{"formula": "α-cristobalite SiO2(101) with 4.9 single silanols per nm²", "case": "band of the O-H stretch of OH bonded to Si (one mode per cell) at the reacting site after the step O-HfCl3* + H2O → O-HfCl2(OH)* + HCl (earlier: HfCl4 binds at O-H and loses Cl as HCl), 1.6 nm² cell", "xc": "rev-vdW-DF2", "remark": "not checked against measurements; the product may have lower forms", "infrared intensity I_⊥ (per cell, field perpendicular to the surface plane) [km/mol]": 6.1}
{"formula": "H/Si(110)", "case": "band of the bend of GeH bonded to three Si (2 modes per cell) at the reacting site before the step H* + H* → H2(g) (at two bonded surface atoms (Si-H and Ge-H)), 1.3 nm² per periodic cell", "xc": "rev-vdW-DF2", "remark": "not checked against measurements", "infrared intensity I_⊥ (per cell, field perpendicular to the surface plane) [km/mol]": 1.7}